Simulation summary

B2 NiAl, Ag_Ni defect, 1 out of 16
functional: MACE-MPA-0 (machine-learned potential)
substitution energy: 1.79 eV

Sc3GaN4(010) slab (space group #12), film 7.8 angstroms in thickness
functional: DFT (PBEsol)
electron affinity (EA): 2.98 eV

Ba3Pt4Sn4 (space group #217)
functional: HISS
compression modulus: 76 GPa

TiPo (space group #194)
functional: r2SCAN meta-GGA
density of electronic states g(E) within roughly 0.2 eV on either side of the Fermi level: 0.781 states/eV per atom
average band velocity magnitude at EF: 2.029 10⁵ m/s

In2AlPAs2 (space group #156), Ge_Al defect (next to 1 As and 3 P), 1 out of 8
functional: HSE06 hybrid DFT
theoretical energy gap between occupied and unoccupied states: 0.000 eV

BaFeNiP2O8 (space group #146)
functional: HSE06 hybrid DFT
net magnetization: 0.46 μB per atom

ScAgTe2O8 (space group Cmmm), (010) surface, 10.7 Å film
functional: r2SCAN meta-GGA
mean nearest-neighbor separation: 1.975 angstrom
height difference between the highest and lowest nuclei in the film: 9.771 angstrom
smallest interatomic separation: 1.859 angstrom

SrPt2CuGa (space group I-4m2)
functional: SevenNet-0 (machine-learned potential)
E_f: -0.64 eV atom⁻¹

CuI2Cl (space group #11)
functional: r2SCAN meta-GGA
D_calc: 4.777 g/cm3
mean nearest-neighbor separation: 2.432 angstrom
unit-cell edge length a: 4.032 angstrom
lattice constant b: 12.16 angstrom
cell length c: 5.132 angstrom
cell angle beta (conventional cell): 102.8 degrees

ZrBrCl (space group P21/m), sheet, 2 layers
functional: HSE03
remark: doubtful
electron effective mass: 0.51 m_e

RuIr3 (space group P4/mmm), neutral Ir vacancy (next to 12 Ir), 32-atom cell
functional: r2SCAN meta-GGA
mean outward displacement of first-shell atoms from the defect site: -0.021 angstrom
maximum host-atom displacement: 0.027 angstrom

hexagonal La2O3 (space group P-3m1), (10-11) surface, 8.9 Å film
functional: DFT-LDA
ionization energy: 2.72 eV

NiIn6Bi2 (space group P-62m)
functional: PET-OMat-S (machine-learned potential)
compression modulus: 47 GPa

ZrTi2Fe3(110) slab (space group #123), film 4.2 angstroms in thickness
functional: r2SCAN meta-GGA
remark: doubtful
density of electronic states g(E) within roughly 0.2 eV on either side of the Fermi level: 0.884 states/eV per atom
spin polarization near the Fermi level: -23.80 %
largest local magnetic moment (spin contribution): 2.473 μB

Sn2Cr3Se8 (space group C2/m), neutral Sn vacancy, 26-atom cell
functional: DFT-LDA
density of electronic states g(E) within roughly 0.4 eV on either side of the Fermi level: 0.572 states/eV per atom
spin polarization near the Fermi level: 45.85 %
M_tot per cell: 14.47 μB
largest local magnetic moment (spin contribution): 2.850 μB

AgInTe2 (space group P-4m2)
functional: HSE06 hybrid DFT
theoretical largest energy gap near the Fermi level: 0.725 eV
theoretical energy gap between occupied and unoccupied states: 0.725 eV
measured: AgInTe2 (I-42d): band gap 0.93 eV